amorphous In-Ga-O with In:Ga = 3:1, O atom (bonded to 2 In and 2 Ga; 3.73 Å from the defect) at interstitial H (charge +1; as a hydroxyl; nearest metals Ga at 2.4 Å, In at 2.5 Å, Ga at 2.5 Å, In at 2.6 Å and In at 3.3 Å) by r²SCAN (remark: not checked against measurements; a learned potential made the glass; without the cell's charged background, about 0.2 eV higher per unit of positive charge; with the core hole its sign may differ) => initial-state O 1s core-level shift (CLS) from the mean O binding energy in the defect-free film 0.12 eV, O 1s BE shift (initial state only, same atom, defective minus pristine) 0.10 eV
low-density a-InGaZnO4 (ρ = 5.53 g/cm³), O atom (bonded to 1 In, 1 Ga and 1 Zn; 2.79 Å from the defect) at an O vacancy holding one H (charge -1; as H on metal; the missing O was bonded to 1 In and 2 Ga; nearest metals Ga at 1.6 Å, In at 2.3 Å, Ga at 2.6 Å, Zn at 3.5 Å and Ga at 3.5 Å) by r²SCAN (remark: not checked against measurements; a learned potential made the glass; metals trap two of the electrons, and in HSE06 such forms are almost never as stable as charge +1; includes a lasting rearrangement of the glass; without the cell's charged background, about 0.2 eV higher per unit of positive charge; with the core hole its sign may differ) => initial-state O 1s core-level shift (CLS) from the mean O binding energy in the defect-free film -0.02 eV, O 1s BE shift (initial state only, same atom, defective minus pristine) 0.28 eV
amorphous In-Zn-O with In:Zn = 5:1, O atom (bonded to 3 In; to 4 In without the defect; 2.77 Å from the defect) at interstitial H (charge -1; as a hydroxyl; nearest metals In at 2.4 Å, In at 2.6 Å, In at 2.6 Å, In at 2.9 Å and In at 3.0 Å) by r²SCAN (remark: not checked against measurements; a learned potential made the glass; it may ionize in a larger cell; metals trap two of the electrons, and in HSE06 such forms are almost never as stable as charge +1; includes a lasting rearrangement of the glass; without the cell's charged background, about 0.2 eV higher per unit of positive charge; with the core hole its sign may differ) => initial-state O 1s core-level shift (CLS) from the mean O binding energy in the defect-free film -0.58 eV, O 1s BE shift (initial state only, same atom, defective minus pristine) -0.66 eV
amorphous In-Ga-Zn oxide (In:Ga:Zn = 1:3:6), O atom (bonded to 2 In, 1 Ga and 1 Zn; 3.18 Å from the defect) at interstitial H (charge -1; as a hydroxyl; nearest metals Ga at 2.3 Å, Zn at 2.4 Å, Zn at 2.7 Å, Zn at 2.8 Å and In at 3.0 Å) by r²SCAN (remark: not checked against measurements; a learned potential made the glass; metals trap two of the electrons, and in HSE06 such forms are almost never as stable as charge +1; without the cell's charged background, about 0.2 eV higher per unit of positive charge; with the core hole its sign may differ) => initial-state O 1s core-level shift (CLS) from the mean O binding energy in the defect-free film 0.40 eV, O 1s BE shift (initial state only, same atom, defective minus pristine) 0.13 eV
amorphous InGaZnO_x (In/Ga/Zn molar ratio 1/1/4), O atom (bonded to 1 Ga and 2 Zn; 1.95 Å from the defect) at an O vacancy holding two H (charge +2; as one H on metal and a hydroxyl; the missing O was bonded to 1 In and 3 Zn; nearest metals Zn at 1.9 Å, Zn at 2.0 Å, Zn at 2.4 Å, In at 2.6 Å and Ga at 3.1 Å) by r²SCAN (remark: not checked against measurements; a learned potential made the glass; without the cell's charged background, about 0.2 eV higher per unit of positive charge; with the core hole its sign may differ) => initial-state O 1s core-level shift (CLS) from the mean O binding energy in the defect-free film 0.46 eV, O 1s BE shift (initial state only, same atom, defective minus pristine) 0.14 eV
amorphous In-Zn-O with In:Zn = 1:3, O atom (bonded to 1 In and 3 Zn; 2.64 Å from the defect) at interstitial H (charge -1; as H on metal; nearest metals Zn at 1.7 Å, Zn at 1.7 Å, Zn at 2.6 Å, In at 3.0 Å and Zn at 3.1 Å) by r²SCAN (remark: not checked against measurements; a learned potential made the glass; usually not the lowest form at this charge; includes a lasting rearrangement of the glass; without the cell's charged background, about 0.2 eV higher per unit of positive charge; with the core hole its sign may differ) => initial-state O 1s core-level shift (CLS) from the mean O binding energy in the defect-free film -0.48 eV, O 1s BE shift (initial state only, same atom, defective minus pristine) -0.17 eV
amorphous InGaZnO_x (In/Ga/Zn molar ratio 2/1/1), O atom (bonded to 2 In and 2 Zn; 2.49 Å from the defect) at an O vacancy holding one H (charge -1; as H on metal; the missing O was bonded to 1 In, 1 Ga and 2 Zn; nearest metals In at 1.8 Å, Zn at 2.0 Å, Zn at 2.3 Å, Ga at 2.7 Å and Ga at 3.5 Å) by r²SCAN (remark: not checked against measurements; a learned potential made the glass; it may ionize in a larger cell; metals trap two of the electrons, and in HSE06 such forms are almost never as stable as charge +1; without the cell's charged background, about 0.2 eV higher per unit of positive charge; with the core hole its sign may differ) => initial-state O 1s core-level shift (CLS) from the mean O binding energy in the defect-free film 0.34 eV, O 1s BE shift (initial state only, same atom, defective minus pristine) 0.25 eV
amorphous In-Ga-Zn oxide (In:Ga:Zn = 5:1:3), O atom (neighbours Ga at 1.82 Å (which has 4 O), In at 2.18 Å (6 O), In at 2.21 Å (6 O); 2.76 Å from the defect) at an O vacancy (charge 0; the missing O was bonded to 2 In and 1 Zn; nearest metals In at 1.4 Å, In at 2.1 Å, Zn at 2.2 Å, In at 3.2 Å and Zn at 3.3 Å) by r²SCAN (remark: not checked against measurements; a learned potential made the glass; with the core hole its sign may differ) => initial-state O 1s core-level shift (CLS) from the mean O binding energy in the defect-free film 0.15 eV, O 1s BE shift (initial state only, same atom, defective minus pristine) 0.31 eV
amorphous In-Ga-Zn oxide (In:Ga:Zn = 2:1:2), O atom (bonded to 2 In and 1 Ga; to 2 In, 1 Ga and 1 Zn without the defect; 2.97 Å from the defect) at interstitial H (charge -1; as H on metal; nearest metals Ga at 1.7 Å, In at 1.9 Å, In at 3.0 Å, Ga at 3.0 Å and In at 3.2 Å) by r²SCAN (remark: not checked against measurements; a learned potential made the glass; usually not the lowest form at this charge; without the cell's charged background, about 0.2 eV higher per unit of positive charge; with the core hole its sign may differ) => initial-state O 1s core-level shift (CLS) from the mean O binding energy in the defect-free film -0.13 eV, O 1s BE shift (initial state only, same atom, defective minus pristine) 0.26 eV
amorphous InGaZnO_x (In/Ga/Zn molar ratio 4/2/3), O atom (bonded to 3 In and 1 Zn; 3.87 Å from the defect) at interstitial H (charge +1; as a hydroxyl; nearest metals Zn at 2.3 Å, Zn at 2.4 Å, Zn at 2.8 Å, In at 2.9 Å and Zn at 2.9 Å) by r²SCAN (remark: not checked against measurements; a learned potential made the glass; without the cell's charged background, about 0.2 eV higher per unit of positive charge; with the core hole its sign may differ) => initial-state O 1s core-level shift (CLS) from the mean O binding energy in the defect-free film 0.05 eV, O 1s BE shift (initial state only, same atom, defective minus pristine) 0.11 eV
amorphous InGaZnO_x (In/Ga/Zn molar ratio 1/1/2), O atom (bonded to 1 In, 1 Ga and 1 Zn; 2.91 Å from the defect) at interstitial H (charge -1; as a hydroxyl; nearest metals Zn at 2.6 Å, Zn at 2.6 Å, Ga at 2.6 Å, Ga at 2.6 Å and In at 2.9 Å) by r²SCAN (remark: not checked against measurements; a learned potential made the glass; metals trap two of the electrons, and in HSE06 such forms are almost never as stable as charge +1; includes a lasting rearrangement of the glass; without the cell's charged background, about 0.2 eV higher per unit of positive charge; with the core hole its sign may differ) => initial-state O 1s core-level shift (CLS) from the mean O binding energy in the defect-free film -0.22 eV, O 1s BE shift (initial state only, same atom, defective minus pristine) -0.57 eV
amorphous In-Ga-O with In:Ga = 1:5, O atom (bonded to 3 Ga; 2.74 Å from the defect) at an O vacancy holding one H (charge -1; as H on metal; the missing O was bonded to 1 In and 2 Ga; nearest metals Ga at 1.9 Å, In at 2.0 Å, Ga at 2.4 Å, Ga at 3.4 Å and Ga at 3.6 Å) by r²SCAN (remark: not checked against measurements; a learned potential made the glass; metals trap two of the electrons, and in HSE06 such forms are almost never as stable as charge +1; without the cell's charged background, about 0.2 eV higher per unit of positive charge; with the core hole its sign may differ) => initial-state O 1s core-level shift (CLS) from the mean O binding energy in the defect-free film 0.09 eV, O 1s BE shift (initial state only, same atom, defective minus pristine) -0.12 eV
amorphous In-Ga oxide (In:Ga = 1:1), O atom (bonded to 2 In and 1 Ga; 2.93 Å from the defect) at interstitial H (charge -1; as a hydroxyl; nearest metals Ga at 2.6 Å, In at 2.6 Å, In at 2.6 Å, In at 2.7 Å and In at 3.2 Å) by r²SCAN (remark: not checked against measurements; a learned potential made the glass; it may ionize in a larger cell; metals trap two of the electrons, and in HSE06 such forms are almost never as stable as charge +1; without the cell's charged background, about 0.2 eV higher per unit of positive charge; with the core hole its sign may differ) => initial-state O 1s core-level shift (CLS) from the mean O binding energy in the defect-free film -0.38 eV, O 1s BE shift (initial state only, same atom, defective minus pristine) 0.03 eV
amorphous InGaZnO_x (In/Ga/Zn molar ratio 10/1/1), O atom (neighbours In at 2.09 Å (which has 5 O), In at 2.13 Å (4 O), Zn at 2.17 Å (4 O), In at 2.39 Å (5 O); 1.39 Å from the defect) at an O vacancy (charge +2; the missing O was bonded to 4 In; nearest metals In at 2.1 Å, In at 2.4 Å, In at 2.6 Å, In at 2.6 Å and Zn at 3.4 Å) by r²SCAN (remark: not checked against measurements; a learned potential made the glass; without the cell's charged background, about 0.2 eV higher per unit of positive charge; with the core hole its sign may differ) => initial-state O 1s core-level shift (CLS) from the mean O binding energy in the defect-free film 1.26 eV, O 1s BE shift (initial state only, same atom, defective minus pristine) 1.08 eV
amorphous InGaZnO_x (In/Ga/Zn molar ratio 1/3/2), O atom (bonded to 2 In and 1 Ga; 2.92 Å from the defect) at interstitial H (charge -1; as H on metal; nearest metals In at 1.7 Å, Zn at 1.9 Å, Ga at 2.3 Å, Ga at 2.9 Å and In at 3.3 Å) by r²SCAN (remark: not checked against measurements; a learned potential made the glass; usually not the lowest form at this charge; without the cell's charged background, about 0.2 eV higher per unit of positive charge; with the core hole its sign may differ) => initial-state O 1s core-level shift (CLS) from the mean O binding energy in the defect-free film 0.21 eV, O 1s BE shift (initial state only, same atom, defective minus pristine) 0.16 eV
amorphous InGaZnO_x (In/Ga/Zn molar ratio 3/1/1), O atom (bonded to 4 In and 1 Zn; 2.66 Å from the defect) at an O vacancy holding one H (charge -1; as H on metal; the missing O was bonded to 2 In and 2 Zn; nearest metals Zn at 2.0 Å, In at 2.3 Å, In at 2.4 Å, Ga at 2.5 Å and Zn at 2.6 Å) by r²SCAN (remark: not checked against measurements; a learned potential made the glass; it may ionize in a larger cell; metals trap two of the electrons, and in HSE06 such forms are almost never as stable as charge +1; without the cell's charged background, about 0.2 eV higher per unit of positive charge; with the core hole its sign may differ) => initial-state O 1s core-level shift (CLS) from the mean O binding energy in the defect-free film -0.53 eV, O 1s BE shift (initial state only, same atom, defective minus pristine) 0.01 eV
amorphous InGaZnO_x (In/Ga/Zn molar ratio 2/2/1), O atom (bonded to 1 In, 1 Ga and 2 Zn; 3.67 Å from the defect) at interstitial H (charge -1; as H on metal; nearest metals Zn at 1.9 Å, In at 1.9 Å, In at 2.1 Å, In at 3.2 Å and In at 3.3 Å) by r²SCAN (remark: not checked against measurements; a learned potential made the glass; usually not the lowest form at this charge; without the cell's charged background, about 0.2 eV higher per unit of positive charge; with the core hole its sign may differ) => initial-state O 1s core-level shift (CLS) from the mean O binding energy in the defect-free film -0.20 eV, O 1s BE shift (initial state only, same atom, defective minus pristine) -0.09 eV
amorphous InGaZnO_x (In/Ga/Zn molar ratio 3/1/2), O atom (bonded to 2 In and 2 Zn; 3.37 Å from the defect) (the lower in shift of 2 such) at an O vacancy holding one H (charge +1; as H on metal; the missing O was bonded to 3 In; nearest metals In at 2.1 Å, In at 2.2 Å, In at 2.6 Å, Zn at 3.3 Å and Zn at 3.5 Å) by r²SCAN (remark: not checked against measurements; a learned potential made the glass; without the cell's charged background, about 0.2 eV higher per unit of positive charge; with the core hole its sign may differ) => initial-state O 1s core-level shift (CLS) from the mean O binding energy in the defect-free film -0.12 eV, O 1s BE shift (initial state only, same atom, defective minus pristine) -0.05 eV
amorphous In-Zn-O with In:Zn = 1:5, O atom (bonded to 4 Zn; 3.89 Å from the defect) at interstitial H (charge -1; as H on metal; nearest metals Zn at 1.6 Å, Zn at 1.7 Å, Zn at 2.4 Å, Zn at 2.6 Å and Zn at 3.1 Å) by r²SCAN (remark: not checked against measurements; a learned potential made the glass; usually not the lowest form at this charge; without the cell's charged background, about 0.2 eV higher per unit of positive charge; with the core hole its sign may differ) => initial-state O 1s core-level shift (CLS) from the mean O binding energy in the defect-free film -0.34 eV, O 1s BE shift (initial state only, same atom, defective minus pristine) -0.23 eV
amorphous InGaZnO_x (In/Ga/Zn molar ratio 1/2/1), O atom (bonded to 1 In and 2 Ga; 2.83 Å from the defect) at an O vacancy holding two H (charge 0; as two H on metals; the missing O was bonded to 1 In, 2 Ga and 1 Zn; nearest metals Zn at 1.9 Å, Ga at 2.0 Å, In at 2.2 Å, Ga at 3.0 Å and Ga at 3.2 Å) by r²SCAN (remark: not checked against measurements; a learned potential made the glass; includes a lasting rearrangement of the glass; with the core hole its sign may differ) => initial-state O 1s core-level shift (CLS) from the mean O binding energy in the defect-free film -0.14 eV, O 1s BE shift (initial state only, same atom, defective minus pristine) 0.00 eV
amorphous InGaZnO_x (In/Ga/Zn molar ratio 1/4/1), O atom (bonded to 2 Ga and 1 Zn; 2.93 Å from the defect) at an O vacancy holding one H (charge +1; as H on metal; the missing O was bonded to 3 Ga; nearest metals Ga at 1.8 Å, Ga at 2.3 Å, Ga at 2.8 Å, Ga at 3.0 Å and Ga at 3.1 Å) by r²SCAN (remark: not checked against measurements; a learned potential made the glass; without the cell's charged background, about 0.2 eV higher per unit of positive charge; with the core hole its sign may differ) => initial-state O 1s core-level shift (CLS) from the mean O binding energy in the defect-free film 0.07 eV, O 1s BE shift (initial state only, same atom, defective minus pristine) -0.09 eV
amorphous InGaZnO_x (In/Ga/Zn molar ratio 5/1/6), O atom (bonded to 1 Ga and 2 Zn; 3.28 Å from the defect) at an O vacancy (charge 0; the missing O was bonded to 3 In and 1 Zn; nearest metals In at 1.5 Å, Zn at 1.8 Å, In at 2.3 Å, In at 2.9 Å and Zn at 3.3 Å) by r²SCAN (remark: not checked against measurements; a learned potential made the glass; with the core hole its sign may differ) => initial-state O 1s core-level shift (CLS) from the mean O binding energy in the defect-free film 0.38 eV, O 1s BE shift (initial state only, same atom, defective minus pristine) 0.07 eV
amorphous Ga-Zn-O with Ga:Zn = 1:1, O atom (bonded to 1 Ga and 3 Zn; 2.98 Å from the defect) at an O vacancy holding one H (charge +1; as H on metal; the missing O was bonded to 3 Ga; nearest metals Ga at 1.7 Å, Ga at 2.0 Å, Ga at 2.7 Å, Zn at 3.2 Å and Zn at 3.2 Å) by r²SCAN (remark: not checked against measurements; a learned potential made the glass; without the cell's charged background, about 0.2 eV higher per unit of positive charge; with the core hole its sign may differ) => initial-state O 1s core-level shift (CLS) from the mean O binding energy in the defect-free film -0.14 eV, O 1s BE shift (initial state only, same atom, defective minus pristine) -0.03 eV
amorphous InGaZnO_x (In/Ga/Zn molar ratio 4/1/1), O atom (bonded to 3 In; 2.26 Å from the defect) at an O vacancy (charge +2; the missing O was bonded to 3 In and 1 Zn; nearest metals In at 2.4 Å, In at 2.4 Å, In at 2.5 Å, Zn at 2.5 Å and Zn at 3.2 Å) by r²SCAN (remark: not checked against measurements; a learned potential made the glass; without the cell's charged background, about 0.2 eV higher per unit of positive charge; with the core hole its sign may differ) => initial-state O 1s core-level shift (CLS) from the mean O binding energy in the defect-free film 0.48 eV, O 1s BE shift (initial state only, same atom, defective minus pristine) 0.38 eV
amorphous Ga-Zn-O with Ga:Zn = 1:5, O atom (bonded to 1 Ga and 3 Zn; to 1 Ga and 2 Zn without the defect; 3.93 Å from the defect) at an O vacancy (charge +2; the missing O was bonded to 4 Zn; nearest metals Zn at 1.9 Å, Zn at 2.4 Å, Zn at 2.7 Å, Zn at 2.8 Å and Ga at 3.1 Å) by r²SCAN (remark: not checked against measurements; a learned potential made the glass; includes a lasting rearrangement of the glass; without the cell's charged background, about 0.2 eV higher per unit of positive charge; with the core hole its sign may differ) => initial-state O 1s core-level shift (CLS) from the mean O binding energy in the defect-free film 0.09 eV, O 1s BE shift (initial state only, same atom, defective minus pristine) 0.12 eV